DFT-r2SCAN predicts that Nb at the Σ13 (31-40)[0001] symmetric tilt grain boundary in hcp Ru (substituting for Ru 0.9 Å from the boundary plane, one solute atom per 0.83 nm²) (remark: this method missed its lab check) has a segregation energy from a substitutional site in bulk Ru (negative if bound) of -0.52 eV.